DFT results

Q: What does DD-PBE0 on HSE06 geometries give for carbon at the aluminum position complexed with fluorine at the oxygen position in sapphire (Al2O3) (charge +3, spin 1/2, about C1 symmetry, nucleus: Al with 6 O at 1.83 to 2.00 Å, 1.88 Å from the atom with the most spin) (remark: the sign means little, as η is near 1)?
A: The ²⁷Al nuclear quadrupole coupling constant (NQCC) is 2.32 MHz.

Task: estimate the DFT-r2SCAN result for GaAlAs2:Zn (P-4m2, [Zn] = 6.8×10²⁰ cm⁻³, 6.25% of Ga sites) (ordered alloy, periodic array of neutral dopants, at the undoped r2SCAN lattice, no spin-orbit coupling) (remark: not checked against measurements).
Answer: Fermi energy below the valence band edge for jellium doping of the pure host to the same hole density 0.185 eV

Q: What does r²SCAN ΔSCF on r²SCAN+rVV10 geometries give for a Cl atom (bonded to Hf, and to Si of the surface; Cl-Hf 2.65 Å, Cl-surface Si 2.21 Å) of intact adsorbed HfCp2Cl2 on dehydrated amorphous SiO2 with strained, exposed Si sites and 1.4 free OH/nm² (coverage 0.69 per nm²) (remark: its lab check passed, but had no case like this; one small patch, and a learned potential made the glass; the surface is metastable, as it has a lower form)?
A: The Cl 2p3/2 BE (vs. E_vac of the adsorbate-free surface, one-point calibration to experiment) is 205.99 eV.

Q: What does optB86b-vdW on r²SCAN geometries give for vacancy-mediated migration of aluminum in VN in P-6m2 (starting from Al on N's site and a vacancy of N, whose lowest pair has Al moved to V's site, rich limits set by the pure elements or spontaneous vacancies, ignoring other compounds) (remark: the same calculation in r2SCAN missed its lab check; a structure wasn't relaxed in its final electronic state; an upper bound; diffusion in real samples may be far faster)?
A: The activation energy of diffusion with equilibrium vacancies, V-rich is 3.30 eV and the activation energy of diffusion with equilibrium vacancies, N-rich is 6.04 eV.

Q: What does PBEsol on HSE06 geometries give for manganese at the aluminum position in AlN (charge 0, spin 2, about C3v symmetry, nucleus: Mn with 4 N at 1.91 to 1.99 Å, part of the defect and with the most spin) (remark: not checked against measurements)?
A: The ⁵⁵Mn quadrupole coupling constant C_Q is 106 MHz.

Task: estimate the DFT-r2SCAN result for magnesium at the hafnium position complexed with an oxygen vacancy in monoclinic HfO2 (on the O site with 4 Hf neighbours at a mean 2.20 Å, net spin 1 μB at charge -1 and 0 μB at charge -2, in a metastable form at charge -1) (remark: the host also self-traps holes; such energies were too low in their lab check).
Answer: vertical optical emission energy, defect to valence band, charge -2 before capture 2.62 eV and vertical excitation energy from the VBM to the defect level, initial charge state -1 4.49 eV

Q: What does DFT-r2SCAN give for vacancy-mediated migration of scandium in TiSi2 in Fddd (on Ti's site, paired with a vacancy of Ti, axes a < b < c)?
A: The q_Bader(Sc) at the transition state is 1.38 e, the Sc magnetic moment at the saddle point is 0 Bohr magnetons, the relaxation volume at the saddle point is 12.2 Å^3, the shortest Sc-Si interatomic distance at the saddle point is 2.60 Å and the shortest Sc-Ti interatomic distance at the saddle point is 3.18 Å.

Task: estimate the r²SCAN (VASP) result for Ga substituting for B at the (111) coherent twin boundary in BAs in F-43m (a rotation twin, charge 0) (remark: not checked against measurements).
Answer: E_seg at the site nearest the fault plane, negative for binding -0.097 eV